Computed values

formula, space group, functional, density of states within about 0.2 eV of the Fermi level [states/eV per atom], mean Fermi velocity [10⁵ m/s]
rock-salt VN, "Fm-3m, #225", GGA-PBEsol, 0.791, 4.545